Calculated properties

hydroxylated wurtzite ZnO(101̄0) with 3.0 terminal OH, 3.0 bridging OH and 3.0 H₂O per nm², C atom (in C5H7O2; bonded to O and 2 C; one of 2 alike) of reacted acetylacetone (enol) (split into C5H7O2 (on Zn) and H (on O)), θ = 0.75 nm⁻² by PBEsol ΔSCF on r²SCAN+rVV10 geometries (remark: other products may be lower; less sure, as electrons probably drifted into a level that the hole pulls down) -> C 1s core-level binding energy (CLBE, from the surface's pre-adsorption vacuum level, aligned to one measured peak) 291.47 eV